| formula | space group | functional | remark | ΔH_mix relative to SrPb2O2Cl2 (C2/m) and SrPb2O2Br2 (C2/m) [meV/atom] |
|---|---|---|---|---|
| Sr2Pb4O4BrCl3 | P1 | B1WC | doubtful: it includes the strain energy of another functional's geometry | 0.802 |